First-principles data

Q: What does DFT (r2SCAN) give for FeZrSi (space group #62)?
A: The average volume per atom is 15 A^3/atom.

Task: estimate the r²SCAN+rVV10 result for Pb2RbF5(121) (space group #71).
Answer: surface energy 0.3 J/m2

Task: estimate the DFT (r2SCAN) result for AlAgGeSe4 (space group #82).
Answer: net magnetization 0.0 Bohr magnetons per atom

Q: What does DFT (r2SCAN) give for Sn2Ti3O10 (space group #35)?
A: The theoretical density is 5.40 g/cm3, the energy relative to competing phases is 36 meV/atom and the cohesive energy per atom is 5.97 eV/atom.